{"compound": "fluorinated monoclinic HfO2(-111), with 18.3 F per nm²", "system": "ligand transfer F* + AlCl(CH3)2 → CH3* + AlFCl(CH3), which hands CH3 to a top Hf atom (originally bonded to 5 F and 3 O; already with 2 CH3 in place of as many F), 1.31 nm² cell", "method": "ωB97M-V//r2SCAN+rVV10", "remark": "not checked against measurements; a surface atom is also pulled from its site; the starting surface has a lower form; the surface is metastable, as it has a lower form", "reaction energy (from the separated reactants to the separated products) [eV]": 1.17, "reaction energy (from the separated reactants to the adsorbed products, before desorption) [eV]": -1.07, "desorption energy of the gaseous product [eV]": 2.24}
{"compound": "amorphous Si3N4 with 4.3×10¹⁴ cm⁻² NH2 and 4.3×10¹⁴ cm⁻² NH", "system": "reaction N-H* + Hf(MeCp)2Me(OMe) → N-Hf(MeCp)2Me* + MeOH (Hf(MeCp)2Me(OMe) = methoxo(methyl)bis(methylcyclopentadienyl)hafnium) at a full inhibitor layer of acetylacetone (enol) (bound by Hacac + NH2* → C5H7O2* + NH3; 3.4 per nm²), less one molecule per cell,, 1.16 nm² cell", "method": "HSE06-D3(BJ)//r2SCAN+rVV10", "remark": "not checked against measurements; its edge-sharing tetrahedra may be unusually reactive; one patch of a glass that a learned potential made; the slab has a lower form", "reaction energy (from the separated reactants to the separated products) [eV]": 1.60}
{"compound": "clean W(110) surface", "system": "reaction [C2H5S]* + HfCl4 → Cl* + [C2H5S]HfCl3* at a full inhibitor layer of diethyl sulfide (bound by Et2S → C2H5S* + C2H5*; 2.7 per nm²), 1.48 nm² cell", "method": "optB88-vdW//r2SCAN+rVV10", "remark": "not checked against measurements", "reaction energy (from the separated reactants to the adsorbed products) [eV]": -0.53}
{"compound": "the reaction SiH3F* → SiH3* + F* on Mo(110)", "method": "optB88-vdW//rev-vdW-DF2", "remark": "not checked against measurements", "reaction energy (each species adsorbed separately) [eV]": 0.13}
{"compound": "reaction Ti(CH3NCH2)(N(CH3)2)Cl2* → Ti(N(CH3)2)Cl2* + CH3NCH2* on N/Ti-terminated TiN(100)", "method": "optB88-vdW//rev-vdW-DF2", "remark": "this method puts whole depositions too far uphill", "reaction energy (each species adsorbed separately) [eV]": 1.05}
{"compound": "elementary step CH3CHNCH3* + * → CH3CNCH3* + H* on θ-CuAl2(001) with Al termination", "method": "RPBE//rev-vdW-DF2", "remark": "not checked against measurements", "reaction energy (each species adsorbed separately) [eV]": 0.70}
{"compound": "SiBr2I2(ads) → SiBr2I(ads) + I(ads) on Si-terminated tetragonal MoSi2(112)", "method": "rev-vdW-DF2", "remark": "not checked against measurements; an adsorbate has partly split", "reaction energy (each species adsorbed separately) [eV]": -0.50}
{"compound": "the reaction CpH* → (Cp)* + H* on Mo/N-terminated β-Mo2N(001)", "method": "rev-vdW-DF2", "remark": "not checked against measurements", "reaction energy (each species adsorbed separately) [eV]": 0.10}
{"compound": "cyclo[CH(SiI)CHCHCHCH](ads) → C5H5(ads) + SiI(ads) over Si-terminated Mo3Si (110)", "method": "RPBE//rev-vdW-DF2", "remark": "not checked against measurements", "reaction energy (each species adsorbed separately) [eV]": -0.31}
{"compound": "OH* dissociation to H* and O* on the Si-terminated NbSi2(10-12) surface", "method": "rev-vdW-DF2", "remark": "not checked against measurements; the surface itself rearranges", "reaction energy (each species adsorbed separately) [eV]": -0.65}
{"compound": "amorphous TiO2 with 4.1 OH per nm²", "system": "reaction [C4H11O3P]* + Ru(tmm)(CO)3 → [C4H11O3P]Ru(tmm)(CO)2* + CO (Ru(tmm)(CO)3 = tricarbonyl(trimethylenemethane)ruthenium) at a full inhibitor layer of butylphosphonic acid (bound by BuPO3H2 + OH* → PC4H10O3* + H2O; 3.4 per nm²), 1.46 nm² cell", "method": "ωB97M-V//r2SCAN+rVV10", "remark": "not checked against measurements; one patch of a glass that a learned potential made; the separated products may be too high", "reaction energy (from the separated reactants to the separated products) [eV]": 0.56}
{"compound": "CH3CH(CH3)NC(CH3)NC(CH3)2O* → CH3CH(CH3)NC(CH3)N* + CH3C(CH3)O* on Cu(111)", "method": "rev-vdW-DF2", "remark": "not checked against measurements", "reaction energy (each species adsorbed separately) [eV]": 0.33}
{"compound": "amorphous SiO2 with 4.1×10¹⁴ OH/cm²", "system": "reaction [C7H17NO2Si]H* + Ru(EtCp)2 → [C7H17NO2Si]Ru(EtCp)* + EtCpH (Ru(EtCp)2 = bis(ethylcyclopentadienyl)ruthenium) at a full inhibitor layer of (3-aminopropyl)triethoxysilane (bound by APTES + H* → SiC7H18NO2* + C2H6O; 1.4 per nm²), less one molecule per cell,, 1.45 nm² cell", "method": "HSE06-D3(BJ)//r2SCAN+rVV10", "remark": "not checked against measurements; one patch of a glass that a learned potential made; other bonds change too; the slab has a lower form", "reaction energy (from the separated reactants to the adsorbed products) [eV]": 0.76}
{"compound": "BH2Cl* → BH2* + Cl* on Co(0001)", "method": "RPBE//rev-vdW-DF2", "remark": "not checked against measurements", "reaction energy (each species adsorbed separately) [eV]": -0.22}
{"compound": "reaction Rh(Me-amd)(CO)2* + O* → Rh(CO)2* + CH3NC(CH3)(O)NCH3* on Rh(111)", "system": "Me-amd: N,N'-dimethylacetamidinate", "method": "optB88-vdW//rev-vdW-DF2", "remark": "this method puts whole depositions too far uphill", "reaction energy (each species adsorbed separately) [eV]": 0.97}
{"compound": "α-AlF3(01-12) with one added AlF3 unit", "system": "ligand transfer F* + BCl3 → Cl* + BFCl2, which hands Cl to the added Al atom (originally bonded to 5 F; already with 2 Cl in place of as many F), 1.92 nm² cell", "method": "rev-vdW-DF2//r2SCAN+rVV10", "remark": "not checked against measurements; other bonds change too; the product has a lower form", "reaction energy (from the separated reactants to the separated products) [eV]": 0.30, "desorption energy of the gaseous product [eV]": 0.16}
{"compound": "amorphous silicon oxyfluoride (SiOF) whose F atomic fraction is 7% (represented by Si36F8O68)", "system": "reaction Si-O + H2 → Si-H + H-O of one molecule with one Si-O bond, at one 1.62 Å bond picked as typical, with the attacked Si bonded to 4 O, and the leaving O to 2 Si at an angle of 142° to the bond", "method": "rev-vdW-DF2 on r2SCAN+rVV10 geometries", "remark": "the same calculation in r2SCAN+rVV10 missed its lab check on reaction energies; the glass is a bond-switching model", "reaction energy (from the free gas and the empty glass, negative if favourable) [eV]": 1.17}
{"compound": "elementary step N2* → 2 N* on NiAl(110) with mixed Al/Ni termination", "method": "rev-vdW-DF2", "remark": "not checked against measurements", "reaction energy (each species adsorbed separately) [eV]": -0.67}
{"compound": "the reaction CH3CH* → CH3C* + H* on Al/Ir-terminated IrAl(110)", "method": "RPBE//rev-vdW-DF2", "remark": "not checked against measurements", "reaction energy (each species adsorbed separately) [eV]": -0.51}
{"compound": "Al(111) with 0.9 Cl per nm² on its terrace", "system": "etch step *AlCl + *Cl → AlCl2(g) (the Al is an adatom, and takes Cl from the terrace), 1.10 nm² cell", "method": "r2SCAN+rVV10", "remark": "not checked against measurements; the open-shell product is less sure", "reaction energy (to the separated products) [eV]": 1.88, "desorption energy of the gaseous product [eV]": 2.23}
{"compound": "decomposition of surface-bound SiCl3N(CH3)2 to surface-bound N(CH3)2 and SiCl3 on silicon-terminated TaSi2(10-12)", "method": "RPBE//rev-vdW-DF2", "remark": "not checked against measurements", "reaction energy (each species adsorbed separately) [eV]": -0.55}
{"compound": "amorphous SiCN:H with a hydrogen content of 39 at.% (simulation cell Si36N22C28H54)", "system": "reaction Si-C + HF → Si-F + H-C of one molecule with one Si-C bond, lowest found in a search over such bonds", "method": "r2SCAN+rVV10", "remark": "this method missed its lab check on reaction energies; the glass is a bond-switching model", "reaction energy (from the free gas and the empty glass, negative if favourable) [eV]": -2.65}
{"compound": "C2H6* ⟶ C2H5* + H* at the Al-terminated (110) facet of γ-phase TiAl", "method": "r2SCAN+rVV10//rev-vdW-DF2", "remark": "not checked against measurements; the slab's lower magnetic state isn't used", "reaction energy (each species adsorbed separately) [eV]": 0.17}
{"compound": "the reaction CH2NH* → CH2* + NH* on Si-terminated Mo5Si3(110)", "method": "r2SCAN+rVV10//rev-vdW-DF2", "remark": "not checked against measurements", "reaction energy (each species adsorbed separately) [eV]": -0.55}
{"compound": "the reaction Ir(cyclo[C(CH2)CHCHCHCH])(cod)* → Ir(cod)* + cyclo[C(CH2)CHCHCHCH]* on Ir(111)", "system": "cod: 1,5-cyclooctadiene", "method": "r2SCAN+rVV10//rev-vdW-DF2", "remark": "this method puts whole depositions too far uphill", "reaction energy (each species adsorbed separately) [eV]": -0.54}
{"compound": "amorphous Al2O3 with 7.2×10¹⁴ OH/cm²", "system": "reaction O-[C3H9Si]* + MoF6 → O-MoF5* + [C3H9Si]F at a full inhibitor layer of (dimethylamino)trimethylsilane (bound by SiMe3(NMe2) + H* → SiC3H9* + C2H7N; 2.7 per nm²), less one molecule per cell,, 1.11 nm² cell", "method": "HSE06-D3(BJ)//r2SCAN+rVV10", "remark": "not checked against measurements; one patch of a glass that a learned potential made; the slab has a lower form", "reaction energy (from the separated reactants to the adsorbed products) [eV]": -1.73, "reaction energy (from the separated reactants to the separated products) [eV]": -1.24}
{"compound": "CH2C(C)C(CH2)CH2* → CH2C(C)C(CH)CH2* + H* on Ru(10-15)", "method": "optB88-vdW//rev-vdW-DF2", "remark": "not checked against measurements", "reaction energy (each species adsorbed separately) [eV]": -0.15}
{"compound": "splitting of chemisorbed SiF2I into adsorbed SiFI and a fluorine adatom on Si-terminated CoSi2(111)", "method": "rev-vdW-DF2", "remark": "not checked against measurements", "reaction energy (each species adsorbed separately) [eV]": 0.37}
{"compound": "CH2NH2* → CH2NH* + H* on Al/Co-terminated CoAl(110)", "method": "r2SCAN+rVV10//rev-vdW-DF2", "remark": "not checked against measurements; the slab's lower magnetic state isn't used", "reaction energy (each species adsorbed separately) [eV]": -0.98}
{"compound": "formation of Ta(HBr)NBr3* from Ta(NH)Br4* on the N-terminated (10-11) facet of ε-phase TaN", "method": "r2SCAN+rVV10//rev-vdW-DF2", "remark": "this method puts whole depositions too far uphill", "reaction energy (each species adsorbed separately) [eV]": 1.59}
{"compound": "clean Si(001)-(2×1)", "system": "reaction AsH3(g) → AsH2* + H* (dissociative adsorption) at facing atoms of two dimer rows (bare Si and bare Si), 2.36 nm² cell", "method": "r2SCAN+rVV10", "remark": "not checked against measurements; a state with two lone dangling bonds may have a lower, spin-polarized form", "reaction energy (from the separated reactants to the product) [eV]": -2.32}
{"compound": "the reaction SiCl3OH* → SiCl2OH* + Cl* on Si-terminated tetragonal WSi2(112)", "method": "r2SCAN+rVV10//rev-vdW-DF2", "remark": "not checked against measurements", "reaction energy (each species adsorbed separately) [eV]": -1.44}